DFT results

compound; space group; case; functional; average distance d_avg from In to the 12 nearest atoms [Å]
ordered Al0.5In0.5B2; Pmma; superlattice with 2/2 periodicity; DFT (PBEsol); 2.556
Cu6TiIn; Pmm2; 1 + 1 superlattice; DFT (r2SCAN); 2.688